First-principles data

B3Ca4LuO10 (Cm), neutral vacant B site (site 2 of 2), 36 atoms per supercell, pure elements as reference | r2SCAN | formation energy E_f: 9.4 eV
NbO8Sc2Ta (Cm) | r2SCAN | average volume per atom: 14 A^3/atom
Y3Ir7Ni2 (C2/m), neutral Ir vacancy (7-fold site), 36-atom cell | HISS | D(E) averaged from about 0.4 eV below to about 0.4 eV above E_F: 0.526 states/eV per atom
Al4C5Zr2 (R-3m) | HSE06 | D(E) averaged from about 0.4 eV below to about 0.4 eV above E_F: 0.107 states/eV per atom
BeSe2Zn (Cm), neutral Cu at an interstitial site, supercell of 32 atoms | r2SCAN+D4 | total spin magnetic moment of the cell: 1 μB | largest local spin magnetic moment μ_spin: 0.141 μB
PdSe2 (Pa-3), Sn substituting for Pd, 1 in 8 | HSE06 | D(E) averaged from about 0.4 eV below to about 0.4 eV above E_F: 0.456 states/eV per atom
ClFeO4W (P4/nmm) | PBEsol+U (remark: not the ground state) | largest local spin magnetic moment μ_spin: 4.344 μB
KO3Ru (P2_1/c), (010)-oriented surface, thickness t = 8.2 Å | N12-SX (remark: doubtful: the cells may be in different spin or electronic states, so their differences needn't come from the stated change) | magnetic moment: 0.1 μB per atom
rock-salt GaTe (Fm-3m), Cd substituting for Ga, 1 in 16 | HSE06 | energy of substitution: -0.3 eV
In2N4ScY (P2/m), neutral vacant In site (site 1 of 2), 32 atoms per supercell, pure elements as reference | LDA (remark: doubtful: it includes the strain energy of another functional's geometry) | formation energy E_f: 5.7 eV
GaN4Sc2Y (Pm), neutral Y on the Ga site, 32 atoms per supercell, pure elements as reference | PBEsol | formation energy E_f: -2.6 eV
AlNiSc2 (P4/mmm), (110)-oriented surface, thickness t = 4.5 Å | HSEsol | D(E) averaged from about 0.2 eV below to about 0.2 eV above E_F: 0.936 states/eV per atom
N2ScY (P2/m), N-site C (site 2 of 4), sublattice concentration 1/12 | r2SCAN+rVV10 | calculated E_LUMO − E_HOMO: 0.000 eV
B4NbTi2 (Immm), (100)-oriented surface, thickness t = 7.6 Å | r2SCAN+SOC (remark: doubtful: it includes the strain energy of another functional's geometry) | surface energy per unit area: 3.5 J m-2
AsCd3I3 (Pm), Cd-site Zn (site 3 of 3), sublattice concentration 1/12 | r2SCAN | lattice parameter along the a axis: 7.435 Å | unit cell dimension b: 4.496 Å | c lattice constant: 7.809 Å | average distance from the dopant site to its 2 nearest neighbors: 2.391 Å | volume change per atom: -2.118 %
half-Heusler RhSbTi, (110)-oriented surface, thickness t = 10.7 Å | PBEsol | surface energy per unit area: 1.8 J m-2
As2Ga5PSb2 (Cm), (010)-oriented surface, thickness t = 4.1 Å | r2SCAN | E_vac − E_CBM: 3.7 eV
C3N6Sc2 (R-3c), Sc-site Pb, sublattice concentration 1/8 | r2SCAN+rVV10 | total spin magnetic moment of the cell: 1 μB | largest local spin magnetic moment μ_spin: 0.158 μB
wadsleyite (dimagnesium silicate), Mg-site Fe (site 2 of 3), sublattice concentration 1/16 | r2SCAN+rVV10 | total spin magnetic moment of the cell: 4 μB | largest local spin magnetic moment μ_spin: 3.482 μB
Ba3Hf2O9Sc (P-3m1) | PBEsol | D(E) averaged from about 0.4 eV below to about 0.4 eV above E_F: 0.626 states/eV per atom
Sr2Pb (Pnma), (001) surface, 10.1 Å film | HISS+SOC (remark: doubtful: the k-points may have missed a band edge, or a crossing of bands) | calculated E_g (direct): 0.155 eV
lithium chromium diphosphate (P2_1), neutral vacant O site (site 1 of 7), supercell of 44 atoms | r2SCAN | total spin magnetic moment of the cell: 12 μB | largest local spin magnetic moment μ_spin: 2.620 μB
Ga3InP3Sb (Pmm2), Sb-site Ge, sublattice concentration 1/4 | r2SCAN+D3(BJ)+SOC (remark: doubtful: it includes the strain energy of another functional's geometry) | energy of substitution: 0.1 eV
ScSe2, 2D sheet | HSE06 | E_vac − E_CBM: 4.1 eV